{"compound": "InSb₃S₆", "system": "two-dimensional (2D) nanosheet", "method": "DFT (PBEsol)", "remark": "doubtful", "E_vac − E_VBM [eV]": 5.58}
{"compound": "MoWS₂Se₂", "system": "two-dimensional (2D) nanosheet, ε_biax = +0.75% in plane", "method": "HSE06@PBE", "E_vac − E_VBM [eV]": 5.65}
{"compound": "SnSb2Te4", "system": "sheet, +0.75% biaxial strain in its plane", "method": "revPBE+D3", "E_vac − E_VBM [eV]": 4.72}
{"compound": "SnZrS₄", "system": "two-dimensional (2D) nanosheet, +2% in-plane uniaxial strain perpendicular to the shortest lattice vector", "method": "DFT (PBEsol)", "E_vac − E_VBM [eV]": 6.41}
{"compound": "CuF₂", "system": "two-dimensional (2D) nanosheet", "method": "DFT (PBEsol)", "E_vac − E_VBM [eV]": 7.53}
{"compound": "MoO₃", "system": "two-dimensional (2D) nanosheet, ε_biax = -2% in plane", "method": "DFT (PBEsol)", "E_vac − E_VBM [eV]": 8.37}
{"compound": "WSeTe", "system": "two-dimensional (2D) nanosheet", "method": "DFT-LDA", "remark": "doubtful", "E_vac − E_VBM [eV]": 4.72}
{"compound": "Mo₂ZrO₈", "system": "two-dimensional (2D) nanosheet, +3.2% in-plane uniaxial strain perpendicular to the shortest lattice vector", "method": "HSEsol", "E_vac − E_VBM [eV]": 9.97}
{"compound": "MoS₂", "system": "two-dimensional (2D) nanosheet, +1.6% in-plane uniaxial strain perpendicular to the shortest lattice vector", "method": "DFT (PBE)", "E_vac − E_VBM [eV]": 5.91}
{"compound": "SnGeBi₄Te₈", "system": "two-dimensional (2D) nanosheet, ε_biax = +3.6% in plane", "method": "revTPSS", "E_vac − E_VBM [eV]": 5.24}
{"compound": "SnZrSe₄", "system": "two-dimensional (2D) nanosheet, ε_biax = +1.5% in plane", "method": "r2SCAN meta-GGA", "E_vac − E_VBM [eV]": 6.31}
{"compound": "Bi₂Se₂Te", "system": "two-dimensional (2D) nanosheet, ε_biax = +0.75% in plane", "method": "HSE06@PBE", "E_vac − E_VBM [eV]": 6.31}
{"compound": "GaP", "system": "two-dimensional (2D) nanosheet, constrained to the GaAs lattice", "method": "r²SCAN+D4", "E_vac − E_VBM [eV]": 5.54}
{"compound": "SnSSe", "system": "two-dimensional (2D) nanosheet", "method": "DFT-LDA", "remark": "doubtful", "E_vac − E_VBM [eV]": 6.44}
{"compound": "ordered InSe₀.₅S₀.₅", "system": "two-dimensional (2D) nanosheet", "method": "PBE+D3", "remark": "doubtful", "E_vac − E_VBM [eV]": 6.26}
{"compound": "Sn3S2Se4", "system": "sheet", "method": "WC", "remark": "doubtful", "E_vac − E_VBM [eV]": 6.28}
{"compound": "WTe₂", "system": "two-dimensional (2D) nanosheet", "method": "DFT (PBEsol)", "E_vac − E_VBM [eV]": 4.77}
{"compound": "ZnSnSSe", "system": "two-dimensional (2D) nanosheet, +2% in-plane uniaxial strain perpendicular to the shortest lattice vector", "method": "PW91", "remark": "doubtful", "E_vac − E_VBM [eV]": 5.05}
{"compound": "BAs", "system": "sheet", "method": "DFT (PBEsol)", "E_vac − E_VBM [eV]": 4.97}
{"compound": "WSSe", "system": "two-dimensional (2D) nanosheet", "method": "DFT (PBE)", "E_vac − E_VBM [eV]": 5.34}
{"compound": "Sb₂SeTe₂", "system": "two-dimensional (2D) nanosheet", "method": "r2SCAN meta-GGA", "remark": "doubtful", "E_vac − E_VBM [eV]": 5.62}
{"compound": "TiRuCl₆", "system": "two-dimensional (2D) nanosheet", "method": "AM05", "E_vac − E_VBM [eV]": 5.65}
{"compound": "ZnAl2Se4", "system": "sheet", "method": "SCAN", "E_vac − E_VBM [eV]": 4.93}
{"compound": "ZnO", "system": "sheet", "method": "HSE06 hybrid DFT", "E_vac − E_VBM [eV]": 5.06}